Simulation summary

When the (11-20) surface of LaTiNi2Ge2 (P-3m1) (8.2 Å film) is calculated with DFT (r2SCAN), the WF is 3.88 eV.
When the neutral point defect H_{i} in AsOF (P21) (36-atom supercell) is calculated with HSE06+D3(BJ), the calculated electronic gap between occupied and empty levels is 2.515 eV, the net spin magnetic moment per cell is 1 Bohr magnetons and the max. atomic spin moment ms is 0.228 Bohr magnetons.
When a neutral Ni-on-Pd antisite in RhPdNiAl (F-43m) (32-atom cell) is calculated with DFT-PBEsol, the near-Fermi-level density of states (DOS, window half-width ≈ 0.4 eV) is 1.184 states/eV per atom, the degree of spin polarisation around EF is -46.63 %, the net spin magnetic moment per cell is 7.112 Bohr magnetons and the max. atomic spin moment ms is 0.627 Bohr magnetons.
When the (110) surface of Cs4CrTe4 (I-42m) (10.6 Å film) is calculated with DFT-PBEsol, the E_vac − E_VBM is 3.46 eV.